First-principles data

With HSE06 + Boltzmann transport with a constant mean free path, we obtain for IrGe$_{4}$ (P3$_{1}$21) (after r2SCAN structural relaxation) (remark: not checked against measurements) a [ρ(B) − ρ(0)]/ρ(0) (orbital, B ⊥ J, mean of three axes, Bλ = 100 T nm) of 2.7 %, a [ρ(B) − ρ(0)]/ρ(0) (orbital, B ⊥ J, mean of three axes, Bλ = 1000 T nm) of 120 %, an ordinary (orbital) longitudinal magnetoresistance averaged over three axes at a field–mean-free-path product of 100 T nm of 1.5 % and an ordinary (orbital) longitudinal magnetoresistance averaged over three axes at a field–mean-free-path product of 1000 T nm of 45 %.

With r²SCAN + spin-orbit coupling + Boltzmann transport with a constant mean free path, we obtain for PdTiGe (P-62m) (after r2SCAN structural relaxation) (remark: not checked against measurements) a [ρ(B) − ρ(0)]/ρ(0) (orbital, B ⊥ J, mean of three axes, Bλ = 100 T nm) of 2.0 %, a [ρ(B) − ρ(0)]/ρ(0) (orbital, B ⊥ J, mean of three axes, Bλ = 1000 T nm) of 77 %, an ordinary (orbital) longitudinal magnetoresistance averaged over three axes at a field–mean-free-path product of 100 T nm of 0.68 % and an ordinary (orbital) longitudinal magnetoresistance averaged over three axes at a field–mean-free-path product of 1000 T nm of 12 %.

With LAK + Boltzmann transport with a constant mean free path, we obtain for LiAuSn (P63/mmc) (r2SCAN structure) (remark: not checked against measurements) a [ρ(B) − ρ(0)]/ρ(0) (orbital, B ⊥ J, mean of three axes, Bλ = 100 T nm) of 2.4 %, a [ρ(B) − ρ(0)]/ρ(0) (orbital, B ⊥ J, mean of three axes, Bλ = 1000 T nm) of 49 %, an ordinary (orbital) longitudinal magnetoresistance averaged over three axes at a field–mean-free-path product of 100 T nm of 1.0 % and an ordinary (orbital) longitudinal magnetoresistance averaged over three axes at a field–mean-free-path product of 1000 T nm of 14 %.

With LAK + Boltzmann transport with a constant mean free path, we obtain for TaInS$_{2}$ (P6$_{3}$/mmc) (after r2SCAN structural relaxation) (remark: not checked against measurements; without dispersion, so weakly bound layers or chains may lie too far apart) a [ρ(B) − ρ(0)]/ρ(0) (orbital, B ⊥ J, mean of three axes, Bλ = 100 T nm) of 1.4 %, a [ρ(B) − ρ(0)]/ρ(0) (orbital, B ⊥ J, mean of three axes, Bλ = 1000 T nm) of 29 %, an ordinary (orbital) longitudinal magnetoresistance averaged over three axes at a field–mean-free-path product of 100 T nm of 0.36 % and an ordinary (orbital) longitudinal magnetoresistance averaged over three axes at a field–mean-free-path product of 1000 T nm of 6.4 %.

Calculations on Cu$_{2}$KSe$_{2}$ (I4/mmm) (after r2SCAN structural relaxation) with LAK + Boltzmann transport with a constant mean free path (remark: not checked against measurements) yield a [ρ(B) − ρ(0)]/ρ(0) (orbital, B ⊥ J, mean of three axes, Bλ = 100 T nm) of 1.1 %, a [ρ(B) − ρ(0)]/ρ(0) (orbital, B ⊥ J, mean of three axes, Bλ = 1000 T nm) of 39 %, an ordinary (orbital) longitudinal magnetoresistance averaged over three axes at a field–mean-free-path product of 100 T nm of 0.26 % and an ordinary (orbital) longitudinal magnetoresistance averaged over three axes at a field–mean-free-path product of 1000 T nm of 4.1 %.

With r²SCAN + spin-orbit coupling + Boltzmann transport with a constant mean free path, we obtain for Ca5Cu2Cd (I4/mcm) (r2SCAN structure) (remark: not checked against measurements) a [ρ(B) − ρ(0)]/ρ(0) (orbital, B ⊥ J, mean of three axes, Bλ = 100 T nm) of 6.1 %, a [ρ(B) − ρ(0)]/ρ(0) (orbital, B ⊥ J, mean of three axes, Bλ = 1000 T nm) of 130 %, an ordinary (orbital) longitudinal magnetoresistance averaged over three axes at a field–mean-free-path product of 100 T nm of 3.3 % and an ordinary (orbital) longitudinal magnetoresistance averaged over three axes at a field–mean-free-path product of 1000 T nm of 50 %.